DFT results

low quartz (SiO2), Si vacancy defect, charge -3, spin 1/2, about C1 symmetry, nucleus: Si with 4 O at 1.57 to 1.66 Å, 3.75 Å from the atom with the most spin | PBEsol on HSE06 geometries (remark: HSE06, which gave the structure, may spread the hole too far) | net spin on the atom (in its Voronoi cell) 0.017 electrons
indium-doped wurtzite AlN (33.3% of cation sites), (0001) film at +3% biaxial strain, one quasi-random Al32In16N48 cell | r2SCAN+rVV10 (remark: this method missed its lab check) | optical permittivity perpendicular to c 5.17 | optical permittivity along c 5.31
single Pt-for-Ti substitution 1.8 Å under the terminating Si plane of C54 TiSi2(111), axes a < b < c | r2SCAN+rVV10 on rescaled rev-vdW-DF2 geometries (remark: the same calculation in rev-vdW-DF2 missed its lab check on pure metals; the clean surface is partly reconstructed) | substitution energy (Pt taken from solid Pt, Ti returned to solid Ti) 1.20 eV | segregation energy (from the like site 4.7 Å deep, negative if this site is favored) -0.36 eV
CdTe [F-43m, cubic], substitutional Cl on the Te site at the (111) intrinsic stacking fault, charge +1 | HSE06 on r2SCAN geometries (remark: not checked against measurements) | segregation energy (on the site nearest the fault plane, negative if bound, from the side of the polar fault on which the guest's energy is lower) -0.007 eV | segregation energy (on the lowest site near the fault, negative if bound, from the side of the polar fault on which the guest's energy is lower) -0.011 eV
In substituting for Hf near the a-HfO2/a-InGaZn4O7 interface, 0.7 Å into the amorphous HfO2 from interface 1, at a site bonded to 5 O | hybrid DFT (HSE06) (remark: one site in one model; this method missed its lab check) | transition level above valence band of amorphous InGaZn4O7 (+1/-1) 1.54 eV | transition level below conduction band of amorphous InGaZn4O7 (+1/-1) 0.94 eV | transition level above valence band of amorphous HfO2 (+1/-1) 1.26 eV | transition level below conduction band of amorphous HfO2 (+1/-1) 4.29 eV
clean W(110), reaction AlEt3 → AlEt2* + Et* (AlEt3 = triethylaluminium) at a full inhibitor layer of (dimethylamino)trimethylsilane (bound by SiMe3(NMe2) → SiC5H14N* + ½ H2; 2.0 per nm²), 1.48 nm² cell | rev-vdW-DF2//r2SCAN+rVV10 (remark: not checked against measurements; the top may be a constrained point on the way into the layer) | transition-state energy (relative to the separated reactants) 0.13 eV | shift of the transition-state energy by the inhibitor (inhibited less uninhibited surface, each at its best site) 2.39 eV
hydroxylated monoclinic ZrO2(-111), with 4.5 bridging OH per nm², reaction MoCl5 → MoCl4* + Cl* at a full inhibitor layer of trimethoxy(propyl)silane (bound by Si(nPr)(OMe)3 + H* → SiC5H13O2* + CH4O; 2.3 per nm²), 1.33 nm² cell, gas at 10 Pa | transition-state theory on optB88-vdW//r2SCAN+rVV10 (remark: not checked against measurements; a higher saddle may lie on the way; from a constrained structure, not a true saddle; with estimated vibrations) | Arrhenius activation energy of the reaction from the adsorbed state (400 °C) 2.84 eV | log10 of the rate constant of the reaction from the adsorbed state in s⁻¹ (400 °C) -8.9 | log10 of the reaction probability per collision (400 °C) -22.3
amorphous In-Ga-Zn oxide (In:Ga:Zn = 4:1:1), O atom (bonded to 4 In; 2.74 Å from the defect) at an O vacancy holding one H (charge -1; as H on metal; the missing O was bonded to 4 In; nearest metals In at 1.8 Å, In at 2.0 Å, In at 2.6 Å, In at 2.8 Å and In at 3.4 Å) | DFT (r2SCAN) (remark: such values missed their lab check; a learned potential made the glass; it may ionize in a larger cell; metals trap two of the electrons, and in HSE06 such forms are almost never as stable as charge +1) | quadrupole coupling C_Q of ¹⁷O -3.51 MHz | field-gradient asymmetry η 0.69
e + IrCl(PF3) → Cl + Ir(PF3)+ + 2e (dissociative ionization, gas phase) | CCSD(T)//ωB97X-D3(BJ) (remark: not checked against measurements) | thermochemical threshold energy at 0 K 11.62 eV
wurtzite AlN [P63mc, hexagonal], substitutional P on the Al site, neutral, 1e20 defects/cm³ | PBEsol (partly with r2SCAN force constants) + T-matrix and Boltzmann transport (remark: the same calculation in r2SCAN missed its lab check) | lattice thermal conductivity at 300 K (perpendicular to c) 129 W/(m K) | lattice thermal conductivity at 300 K (along c) 113 W/(m K)
gas-phase reaction AlCl2(OiPr) → AlHCl2 + Me2CO | ωB97M(2)//PBE0-D3(BJ) (remark: not checked against measurements) | reaction enthalpy at 298 K 175.2 kJ/mol
(001) face of bare monoclinic WO3, ordered monolayer of the carboxylic acid C12H24O3 (R-COOH → RCOO* + H*, R = 11-hydroxyundecyl, H* on a surface anion), 1.84 molecules per nm², 1 per cell | rev-vdW-DF2 (remark: this kind of calculation missed its lab check; such changes were mostly too negative; protons moved, so the layer isn't quite the equation's product) | change in work function on coating (the step in the vacuum level, with no band bending) -1.26 eV
a-InGaZnO (In:Ga:Zn = 10:1:1), In atom (bonded to 5 O; 3.89 Å from the defect) at interstitial H (charge +1; as a hydroxyl; nearest metals Ga at 2.4 Å, In at 2.6 Å, In at 2.9 Å, In at 3.1 Å and In at 3.3 Å) | DFT (r2SCAN) (remark: not checked against measurements; a learned potential made the glass; includes a lasting rearrangement of the glass; without the cell's charged background, about 0.2 eV higher per unit of positive charge; with the core hole its sign may differ) | initial-state In 1s binding-energy shift (relative to its element's mean in the defect-free film) 0.36 eV | initial-state In 1s binding-energy shift (relative to the same atom without the defect) 0.27 eV
amorphous ternary oxide containing indium and zinc in a mole ratio of 1 to 1, Zn atom (bonded to 5 O at 1.91 to 2.50 Å), defect-free, quenched sample 4 | HSE06 on r2SCAN geometries (remark: such values missed their lab check; a learned potential made the glass) | quadrupole coupling C_Q of ⁶⁷Zn -25.3 MHz
CF3COOH adsorbate on a hydroxylated α-Al2O3(0001) surface with a bridging OH coverage of 15.3 per nm², coverage 0.73 per nm², intact | rev-vdW-DF2//r2SCAN+rVV10 (remark: not checked against measurements; partly dissociated, with a bond stretched by over 18%) | adsorption energy (negative if bound) -1.11 eV
amorphous HfO2 sandwiched between TiN(001) electrodes, added O atom (bonded to 4 Ti at 1.89 to 1.90 Å; 3.2 Å into the electrode from the electrode's outer plane) at interstitial O (3.2 Å into the electrode from the electrode's outer plane) in a stack | LAK ΔSCF on r2SCAN geometries (remark: atoms' shifts narrowly missed their lab check; one small model of the interface; the stack has a lower, rebuilt form) | core-level O 1s binding energy (from the Fermi level, calibrated to one measured line) 530.31 eV
gas-phase dissociative electron attachment e⁻ + NiPr2 → NiPr + iPr⁻, parent molecule: diisopropylaminyl radical | PBE0-D3(BJ)//ωB97X-D3(BJ) (remark: not checked against measurements) | thermochemical threshold energy at 0 K 3.38 eV
a-InGaZnO (In:Ga:Zn = 1:1:4), O atom (neighbours Ga at 1.91 Å (which has 4 O), Zn at 1.93 Å (4 O), Zn at 1.95 Å (4 O), Zn at 2.00 Å (3 O)), defect-free, quenched sample 1, 1 eV broadening, energy scale calibrated to ZnO's measured peak | LAK with a full core hole on r2SCAN geometries (remark: not checked against measurements; a learned potential made the glass) | peak cross-section of the O K-edge absorption (1st of 4 peaks) 1.20 Mb | peak cross-section of the O K-edge absorption (2nd of 4 peaks) 0.88 Mb | peak cross-section of the O K-edge absorption (3rd of 4 peaks) 0.90 Mb | peak cross-section of the O K-edge absorption (4th of 4 peaks) 0.43 Mb
bare Mo(110), reaction Mo(CO)6 → Mo(CO)5* + CO* at a full inhibitor layer of 1-hexyne (bound by BuCCH → C6H9* + ½ H2; 5.9 per nm²), 1.54 nm² cell, gas at 10 Pa | transition-state theory on rev-vdW-DF2//r2SCAN+rVV10 (remark: not checked against measurements; from a constrained structure, not a true saddle; the final products' energy is unknown; with estimated vibrations) | log10 of the net rate per site in s⁻¹, ignoring competing reactions (150 °C) -69.8 | log10 of the net rate per site in s⁻¹, ignoring competing reactions (250 °C) -57.2 | log10 of the net rate per site in s⁻¹, ignoring competing reactions (350 °C) -48.6
amorphous ternary oxide containing gallium and zinc in a mole ratio of 1 to 2, O atom (bonded to 1 Ga and 2 Zn; 2.91 Å from the defect) at interstitial H (charge -1; as H on metal; nearest metals Zn at 1.6 Å, Zn at 1.6 Å, Zn at 2.6 Å, Zn at 2.8 Å and Zn at 3.5 Å) | HSE06 on r2SCAN geometries (remark: such values missed their lab check; a learned potential made the glass; usually not the lowest form at this charge; includes a lasting rearrangement of the glass) | quadrupole coupling C_Q of ¹⁷O 3.22 MHz
polar Pca2₁ ZrO2 containing La on 6.25% of cation sites together with compensating O-site vacancies on 1.56% of O sites, (001) film at -1% biaxial strain, one quasi-random Zr30La2O63 cell | r2SCAN+rVV10 | volume per cation site 34.11 Å³ | mean polar displacement of the anions from their fluorite sites 0.285 Å | mean in-plane stress (positive if tensile) -4.2 GPa
(100)-(2×1) Si0.5Ge0.5 with one H on each dimer atom, etch step (*Ge)2(*SiH)GeH + H2O(g) → (*Ge)(*SiH)GeH(OH) + *GeH (H2O breaking the Ge-Ge back bond), 1.22 nm² cell | ωB97M-V//r2SCAN+rVV10 (remark: r2SCAN+rVV10 missed its lab check on barriers; one random arrangement of the alloy) | activation barrier (from the adsorbed state) 1.86 eV | transition-state energy (relative to the separated reactants) 1.61 eV | reverse barrier 0.89 eV | overall barrier (largest rise from any state to a later one) 1.86 eV
an isolated pair of neutral Sr and Sn atoms, lowest electronic state found, head-on collision, by centre-of-mass energy | scalar-relativistic CCSD(T) (remark: not checked against measurements) | distance of closest approach (at 1 eV) 2.438 Å | distance of closest approach (at 3 eV) 2.228 Å | distance of closest approach (at 10 eV) 1.868 Å | distance of closest approach (at 30 eV) 1.551 Å | distance of closest approach (at 100 eV) 1.217 Å | distance of closest approach (at 300 eV) 0.941 Å
scission of surface-bound CH2NH into surface-bound CH2 and NH on the Al/Ir termination of IrAl(110) | rev-vdW-DF2 (remark: this method missed its lab check) | activation barrier from the adsorbed reactant 0.97 eV | energy of the transition state relative to the gas-phase reactant -0.70 eV
GaInZnO4 [R3m, rhombohedral], substitutional As on the Zn site, ordered model, charge +3 | hybrid DFT (HSE06) (remark: its small supercell probably lowers the symmetry) | distance from As to O (the 3 nearest O) 1.71 Å | stretching force constant between As and O (the 3 nearest O) 24.9 eV/Å² | distance from As to O (the 4th nearest O) 1.73 Å | stretching force constant between As and O (the 4th nearest O) 20.9 eV/Å² | distance from As to O (the 5th nearest O) 2.57 Å | stretching force constant between As and O (the 5th nearest O) -3.1 eV/Å²
OH-terminated amorphous HfO2 (6.7 OH nm⁻²), thiophene adsorbed, 1.19 nm² cell | transition-state theory on r2SCAN+rVV10 (remark: not checked against measurements; one patch of a glass that a learned potential made) | Arrhenius activation energy of molecular desorption (250 °C) 0.67 eV | log10 of the prefactor of molecular desorption in s⁻¹ (250 °C) 15.9 | log10 of the rate constant of molecular desorption in s⁻¹ (150 °C) 7.9 | log10 of the rate constant of molecular desorption in s⁻¹ (250 °C) 9.4 | log10 of the rate constant of molecular desorption in s⁻¹ (350 °C) 10.4 | log10 of the rate constant of molecular desorption in s⁻¹ (450 °C) 11.2
reaction SiH4* → SiH3* + H* on Si-terminated ZrSi2(021) (axes c < a < b) | RPBE//rev-vdW-DF2 (remark: DFT didn't follow the whole path; the reactant is unbound in this method, so this means little) | activation barrier from the adsorbed reactant 0.27 eV
the product complex of the gas-phase ligand exchange Al(CH3)2Cl + SiCl4 → Al(CH3)Cl2 + SiCl3CH3, singlet | PBE0-D3(BJ)//ωB97X-D3(BJ) (remark: not checked against measurements) | enthalpy at 298 K relative to the separated reactants -126.3 kJ/mol
AlTi [P4/mmm, tetragonal], bound N–vacancy pair, with the vacancy on the Ti site,, N next to 2 Al and 3 Ti | RPBE on rescaled r2SCAN geometries (remark: not checked against measurements; run without spin, though r2SCAN would give the crystal moments; a site further from the vacancy may bind it more) | binding energy of interstitial N to the vacancy (positive if they attract, without zero-point energy) 0.02 eV | binding energy of interstitial N to the vacancy (positive if they attract, with zero-point energy from r2SCAN) 0.02 eV
gas-phase reaction HfCp2Cl2 + Si(OH)3(Si(OH)3) → Hf(Si(OH)3)Cp2Cl + SiCl(OH)3, second reactant: a molecular model of an oxygen vacancy, which is an Si-Si bond; surface modeled: silica | ωB97X-D3(BJ) | Hf-Cl distance (reacting bond in the first reactant) 2.41 Å | Hf-Cl Mayer bond order (reacting bond in the first reactant) 1.03 | Hirshfeld charge on the Hf in the first reactant 0.51 e | Si-Si distance (reacting bond in the second reactant) 2.32 Å | Si-Si Mayer bond order (reacting bond in the second reactant) 0.88 | Hirshfeld charge on the Si at the reaction site in the second reactant 0.42 e
amorphous SiO2 with an amorphous HfO2 overlayer, O atom (bonded to 3 Hf at 1.97 to 2.09 Å; 3.8 Å from the defect's centre; 3.2 Å into the amorphous HfO2 from the interface) at an O vacancy (charge +1; spin moment 1 μB; 5.5 Å into the amorphous HfO2 from the interface) in a stack | PBEsol ΔSCF on HSE06 geometries (remark: atoms' shifts narrowly missed their lab check; one small model of the interface; the mean of any spin-split line) | core-level O 1s binding-energy shift (relative to the same atom without the defect) 0.26 eV
gaseous Si(iPr)Cl2, name: dichloro(isopropyl)silicon | binary-encounter-Bethe (BEB) theory on Hartree-Fock orbitals with an ωB97M-V threshold (remark: not checked against measurements) | total electron-impact ionization cross section at 10 eV 0.277 Å² | total electron-impact ionization cross section at 12 eV 0.559 Å² | total electron-impact ionization cross section at 15 eV 1.99 Å² | total electron-impact ionization cross section at 20 eV 5.94 Å² | total electron-impact ionization cross section at 30 eV 11.5 Å² | total electron-impact ionization cross section at 50 eV 16.1 Å²